crystal, theory, O 1s XPS peak shift [eV], Si 2p core-level shift of the left atom [eV]
+1.5%-strained H3CO–Si(NH)(O)–S–Si–H dimer structure, "VASP (PBE, half hole)", 0.29, 3.08
+2%-strained surface with H3CO–Si(O)(O)–Si–OH dimers, r2SCAN ΔSCF with a full core hole, 0.12, 2.32